{"formula": "monoclinic HfO2", "sg": "P21/c", "case": "W on Hf's site next to a vacancy of O, charge +2, spin 1, on the O site with 3 Hf at a mean 2.08 Å, about C1 symmetry, nucleus: O with 1 W at 2.00 Å and 2 Hf at 2.12 to 2.14 Å, 2.0 Å from the atom with the most spin", "xc": "r2SCAN on HSE06 geometries", "∫(ρ↑ − ρ↓) dV over the atom's Voronoi cell [electrons]": 0.104}
{"formula": "4H-SiC", "case": "complex formed by substitutional vanadium on the Si site and an interstitial F atom, 4H polytype, charge +1, spin 1/2, on the quasi-cubic site of Si, about C1 symmetry, nucleus: Si with 4 C at 1.82 to 1.97 Å and 1 V at 2.57 Å, 2.57 Å from the atom with the most spin", "xc": "PBEsol on HSE06 geometries", "∫(ρ↑ − ρ↓) dV over the atom's Voronoi cell [electrons]": 0.024}
{"formula": "HfZrO4", "sg": "Pc, no. 7", "case": "Al(Hf)-Ga(Hf) associate, polar orthorhombic phase, Hf and Zr in alternate (001) planes, charge -1, spin 1/2, about C1 symmetry, nucleus: Zr with 7 O at 2.02 to 2.31 Å, 2.22 Å from the atom with the most spin", "xc": "hybrid DFT (HSE06)", "remark": "this charge is never the stable one", "∫(ρ↑ − ρ↓) dV over the atom's Voronoi cell [electrons]": -0.008, "l = 0 projected spin population in the atom's PAW sphere [electrons]": -0.002, "d-orbital spin population in the atom's PAW sphere [electrons]": -0.006}